Within DFT (PBEsol), the (010) face of monoclinic Fe2ScYCGe2 [No. 8] (film thickness 9.6 Å) is found to have a work function of 4.27 eV.

Within r2SCAN meta-GGA, the Au_i^0 defect in monoclinic Zn9Au2Ca3 [No. 12] (28-atom simulation cell, with respect to the elemental phases) is found to have a formation energy of 0.40 eV.

A two-dimensional structure of rhombohedral BiSbSeTe2 [No. 166] (2-layer) was studied in r²SCAN+D4, where its electron affinity equals 4.55 eV.

orthorhombic InMn3Ti5 [No. 44] was studied in MACE-MPA-0 (machine-learned potential), where its formation energy equals -0.17 eV per atom.

triclinic Ba4Si2Te5S3 [No. 1] was studied in r2SCAN meta-GGA, where its volume equals 35.6 Å³ per atom.

The Au_Si defect in akimotoite (magnesium metasilicate) (1-in-8 replacement) was studied in DFT (PBEsol) (remark: doubtful: two programs disagree under PBEsol), where its substitution energy equals 10.10 eV.

Within r2SCAN meta-GGA, the (100) surface of BeHg3S4 [I-42m] (14.0 Å film) is found to have a surface energy of 0.54 J/m².

The Cs_Ba defect in cubic Ba4Sb3 [No. 220] (1-in-16 replacement) was studied in DFT-LDA (remark: doubtful: it includes the strain energy of another functional's geometry), where its substitution energy equals 1.93 eV.